Within LAK with a full core hole on r2SCAN geometries, an O atom (of a hydroxyl; neighbours In at 2.17 Å (which has 5 O), In at 2.29 Å (6 O), In at 2.37 Å (6 O); H at 0.986 Å; 0.99 Å from the defect) at interstitial H (charge +1; as a hydroxyl; nearest metals In at 2.5 Å, Ga at 2.7 Å, In at 2.7 Å, In at 2.8 Å and In at 3.1 Å) in In-Ga-Zn oxide (amorphous, 2:1:1 metal atomic ratio) (broadened by 1 eV, energy scale aligned to the experimental peak of ZnO) (remark: not checked against measurements; a learned potential made the glass) is found to have a cross section at the 1st of 3 maxima in the O K-edge NEXAFS spectrum of 1.20 Mb, a σ_peak (O K-edge, 2nd of 3 peaks) of 0.82 Mb and an O K-edge XANES intensity at the top of peak 3 of 3 (as a cross section) of 0.34 Mb. Within r2SCAN with half a core hole, an O atom (of a hydroxyl; neighbours In at 2.22 Å (which has 5 O), In at 2.28 Å (6 O), In at 2.42 Å (5 O); H at 0.973 Å; 0.97 Å from the defect) at interstitial H (charge +1; as a hydroxyl; nearest metals In at 2.6 Å, In at 2.8 Å, In at 2.9 Å, In at 3.0 Å and Ga at 3.1 Å) in In-Ga-Zn oxide (amorphous, 2:2:1 metal atomic ratio) (broadened by 1 eV, energy scale aligned to the experimental peak of ZnO) (remark: not checked against measurements; a learned potential made the glass) is found to have a cross section at the 1st of 3 maxima in the O K-edge NEXAFS spectrum of 0.71 Mb, a σ_peak (O K-edge, 2nd of 3 peaks) of 1.04 Mb and an O K-edge XANES intensity at the top of peak 3 of 3 (as a cross section) of 0.53 Mb. Within r2SCAN with half a core hole, an O atom (neighbours Ga at 1.97 Å (which has 5 O), Zn at 2.11 Å (5 O), In at 2.16 Å (5 O), In at 2.33 Å (4 O); 3.54 Å from the defect) at an O vacancy (charge 0; the missing O was bonded to 2 In, 1 Ga and 1 Zn; nearest metals In at 1.9 Å, Zn at 2.0 Å, Ga at 2.0 Å, In at 2.1 Å and Zn at 3.3 Å) in InGaZnO₄ in the amorphous state (broadened by 1 eV, energy scale aligned to the experimental peak of ZnO) (remark: not checked against measurements; a learned potential made the glass) is found to have a cross section at the 1st of 3 maxima in the O K-edge NEXAFS spectrum of 1.30 Mb, a σ_peak (O K-edge, 2nd of 3 peaks) of 0.57 Mb and an O K-edge XANES intensity at the top of peak 3 of 3 (as a cross section) of 0.51 Mb. An O atom (neighbours Ga at 1.83 Å (which has 4 O), Zn at 1.86 Å (4 O), In at 2.04 Å (5 O); 3.11 Å from the defect) at an O vacancy (charge 0; the missing O was bonded to 1 In and 3 Zn; nearest metals In at 1.2 Å, Zn at 2.0 Å, Zn at 2.4 Å, Zn at 2.8 Å and Zn at 3.3 Å) in amorphous In-Ga-Zn oxide (In:Ga:Zn = 3:1:1) (1 eV broadening, energy scale calibrated to ZnO's measured peak) was studied in r2SCAN with a full core hole (remark: not checked against measurements; a learned potential made the glass), where its O K-edge peak absorption cross section (single peak) equals 1.30 Mb. Within r2SCAN with half a core hole, an O atom (neighbours In at 2.11 Å (which has 6 O), In at 2.12 Å (6 O), In at 2.21 Å (6 O)) in In-Ga-Zn oxide (amorphous, 5:1:3 metal atomic ratio) (melt-quench model no. 1, without defects, 1 eV smearing, energy calibration from the experimental ZnO peak position) (remark: not checked against measurements; a learned potential made the glass) is found to have a cross section at the 1st of 4 maxima in the O K-edge NEXAFS spectrum of 1.01 Mb, a σ_peak (O K-edge, 2nd of 4 peaks) of 0.91 Mb, an O K-edge XANES intensity at the top of peak 3 of 4 (as a cross section) of 0.49 Mb and a σ_peak (O K-edge, peak 4 of 4) of 0.51 Mb. Within r2SCAN with a full core hole, an O atom (neighbours Zn at 2.08 Å (which has 4 O), Zn at 2.12 Å (5 O), In at 2.15 Å (6 O), In at 2.18 Å (6 O)) in In-Ga-Zn oxide (amorphous, 1:1:4 metal atomic ratio) (melt-quench model no. 2, without defects, 1 eV smearing, energy calibration from the experimental ZnO peak position) (remark: not checked against measurements; a learned potential made the glass) is found to have a cross section at the 1st of 3 maxima in the O K-edge NEXAFS spectrum of 1.03 Mb, a σ_peak (O K-edge, 2nd of 3 peaks) of 0.65 Mb and an O K-edge XANES intensity at the top of peak 3 of 3 (as a cross section) of 0.70 Mb. Within LAK with a full core hole on r2SCAN geometries, an O atom (of a hydroxyl; neighbours In at 2.13 Å (which has 5 O), In at 2.16 Å (6 O); H at 0.973 Å; 0.97 Å from the defect) at interstitial H (charge +1; as a hydroxyl; nearest metals In at 2.6 Å, In at 2.7 Å, Ga at 2.9 Å, In at 3.0 Å and Ga at 3.1 Å) in In-Ga-Zn oxide (amorphous, 3:1:2 metal atomic ratio) (broadened by 1 eV, energy scale aligned to the experimental peak of ZnO) (remark: not checked against measurements; a learned potential made the glass) is found to have an O K-edge peak absorption cross section (single peak) of 1.45 Mb. Within r2SCAN with a full core hole, an O atom (neighbours In at 2.10 Å (which has 6 O), In at 2.19 Å (6 O), In at 2.26 Å (6 O), In at 2.37 Å (6 O)) in In-Ga-Zn oxide (amorphous, 10:1:1 metal atomic ratio) (melt-quench model no. 1, without defects, 1 eV smearing, energy calibration from the experimental ZnO peak position) (remark: not checked against measurements; a learned potential made the glass) is found to have a cross section at the 1st of 2 maxima in the O K-edge NEXAFS spectrum of 1.02 Mb and a σ_peak (O K-edge, 2nd of 2 peaks) of 0.89 Mb. An O atom (of a hydroxyl; neighbours Zn at 2.10 Å (which has 4 O), In at 2.28 Å (5 O), In at 2.36 Å (6 O); H at 0.998 Å; 1.0 Å from the defect) at interstitial H (charge +1; as a hydroxyl; nearest metals Zn at 2.5 Å, In at 2.6 Å, In at 2.7 Å, In at 3.1 Å and Ga at 3.2 Å) in In-Ga-Zn oxide (amorphous, 5:1:6 metal atomic ratio) (broadened by 1 eV, energy scale aligned to the experimental peak of ZnO) was studied in LAK with a full core hole on r2SCAN geometries (remark: not checked against measurements; a learned potential made the glass), where its cross section at the 1st of 2 maxima in the O K-edge NEXAFS spectrum equals 0.83 Mb and its σ_peak (O K-edge, 2nd of 2 peaks) equals 1.23 Mb. An O atom (neighbours Ga at 1.93 Å (which has 4 O), Ga at 2.02 Å (4 O), Zn at 2.07 Å (5 O), In at 2.30 Å (5 O); 2.9 Å from the defect) at an O vacancy (charge +2; the missing O was bonded to 2 Ga and 1 Zn; nearest metals Zn at 2.2 Å, Ga at 2.3 Å, Ga at 2.6 Å, Zn at 3.3 Å and Zn at 3.5 Å) in amorphous In-Ga-Zn oxide (In:Ga:Zn = 1:2:1) (1 eV broadening, energy scale calibrated to ZnO's measured peak) was studied in LAK with a full core hole on r2SCAN geometries (remark: not checked against measurements; a learned potential made the glass), where its cross section at the 1st of 3 maxima in the O K-edge NEXAFS spectrum equals 1.01 Mb, its σ_peak (O K-edge, 2nd of 3 peaks) equals 0.68 Mb and its O K-edge XANES intensity at the top of peak 3 of 3 (as a cross section) equals 0.49 Mb. An O atom (neighbours Zn at 1.87 Å (which has 4 O), Zn at 1.99 Å (4 O), In at 2.03 Å (4 O)) in amorphous In-Ga-Zn oxide (In:Ga:Zn = 4:2:3) (defect-free, quenched sample 3, 1 eV broadening, energy scale calibrated to ZnO's measured peak) was studied in LAK with a full core hole on r2SCAN geometries (remark: not checked against measurements; a learned potential made the glass), where its cross section at the 1st of 4 maxima in the O K-edge NEXAFS spectrum equals 0.84 Mb, its σ_peak (O K-edge, 2nd of 4 peaks) equals 0.71 Mb, its O K-edge XANES intensity at the top of peak 3 of 4 (as a cross section) equals 0.70 Mb and its σ_peak (O K-edge, peak 4 of 4) equals 0.42 Mb. Within r2SCAN with a full core hole, an O atom (neighbours Zn at 1.85 Å (which has 4 O), Zn at 1.90 Å (4 O), In at 2.11 Å (5 O)) in In-Ga-Zn oxide (amorphous, 2:1:2 metal atomic ratio) (melt-quench model no. 4, without defects, 1 eV smearing, energy calibration from the experimental ZnO peak position) (remark: not checked against measurements; a learned potential made the glass) is found to have a cross section at the 1st of 3 maxima in the O K-edge NEXAFS spectrum of 1.10 Mb, a σ_peak (O K-edge, 2nd of 3 peaks) of 0.70 Mb and an O K-edge XANES intensity at the top of peak 3 of 3 (as a cross section) of 0.46 Mb. An O atom (of a hydroxyl; neighbours Ga at 1.92 Å (which has 5 O), In at 2.14 Å (6 O), In at 2.25 Å (6 O); H at 1.021 Å; 1.02 Å from the defect) at interstitial H (charge +1; as a hydroxyl; nearest metals Ga at 2.4 Å, In at 2.5 Å, Ga at 2.5 Å, In at 2.5 Å and In at 2.6 Å) in a-InGaO (In:Ga = 3:1) (broadened by 1 eV, energy scale aligned to the experimental peak of ZnO) was studied in r2SCAN with half a core hole (remark: not checked against measurements; a learned potential made the glass; the structure isn't a minimum in HSE06), where its cross section at the 1st of 2 maxima in the O K-edge NEXAFS spectrum equals 0.66 Mb and its σ_peak (O K-edge, 2nd of 2 peaks) equals 1.52 Mb. Within r2SCAN with half a core hole, an O atom (neighbours In at 2.08 Å (which has 6 O), In at 2.12 Å (5 O), In at 2.13 Å (5 O)) in In-Ga-Zn oxide (amorphous, 4:1:1 metal atomic ratio) (melt-quench model no. 3, without defects, 1 eV smearing, energy calibration from the experimental ZnO peak position) (remark: not checked against measurements; a learned potential made the glass) is found to have a cross section at the 1st of 3 maxima in the O K-edge NEXAFS spectrum of 0.98 Mb, a σ_peak (O K-edge, 2nd of 3 peaks) of 0.80 Mb and an O K-edge XANES intensity at the top of peak 3 of 3 (as a cross section) of 0.49 Mb. An O atom (neighbours In at 1.99 Å (which has 5 O), In at 2.06 Å (6 O), In at 2.11 Å (6 O)) in In₂O₃ in the amorphous state (melt-quench model no. 3, without defects, 1 eV smearing, energy calibration from the experimental ZnO peak position) was studied in LAK with a full core hole on r2SCAN geometries (remark: not checked against measurements; a learned potential made the glass), where its cross section at the 1st of 4 maxima in the O K-edge NEXAFS spectrum equals 0.91 Mb, its σ_peak (O K-edge, 2nd of 4 peaks) equals 0.71 Mb, its O K-edge XANES intensity at the top of peak 3 of 4 (as a cross section) equals 0.81 Mb and its σ_peak (O K-edge, peak 4 of 4) equals 0.38 Mb. Within LAK with a full core hole on r2SCAN geometries, an O atom (neighbours Zn at 1.88 Å (which has 3 O), Zn at 2.09 Å (4 O), In at 2.13 Å (5 O), In at 2.26 Å (6 O); 2.23 Å from the defect) at an O vacancy (charge +2; the missing O was bonded to 1 Ga and 2 Zn; nearest metals Zn at 1.9 Å, Zn at 2.1 Å, Ga at 2.6 Å, Ga at 3.1 Å and Zn at 3.2 Å) in In-Ga-Zn oxide (amorphous, 1:1:2 metal atomic ratio) (broadened by 1 eV, energy scale aligned to the experimental peak of ZnO) (remark: not checked against measurements; a learned potential made the glass) is found to have a cross section at the 1st of 3 maxima in the O K-edge NEXAFS spectrum of 0.99 Mb, a σ_peak (O K-edge, 2nd of 3 peaks) of 0.52 Mb and an O K-edge XANES intensity at the top of peak 3 of 3 (as a cross section) of 0.79 Mb.